Simulation summary

| Formula | Symmetry | Method | Remark | Result |
|---|---|---|---|---|
| RbAuH2I4 | I222 | r²SCAN+D4 | - | reciprocal of the direction-averaged inverse hole effective mass 1.094 m₀ |
| ScInAlN3 (scandium indium aluminum nitride) | P3m1 | LAK | doubtful | reciprocal of the direction-averaged inverse hole effective mass 0.713 m₀ |
| CsRb2Cl3 | P-3m1 | DFT-LDA | doubtful | reciprocal of the direction-averaged inverse hole effective mass 1.661 m₀ |
| RbScSe2 | P-3m1 | DFT (PBEsol) | - | reciprocal of the direction-averaged inverse hole effective mass 0.361 m₀; Voigt–Reuss–Hill shear modulus 24.94 GPa; VRH-averaged elastic modulus E 62.63 GPa; elastic stiffness constant C11 76.12 GPa; elastic stiffness constant C12 25.91 GPa |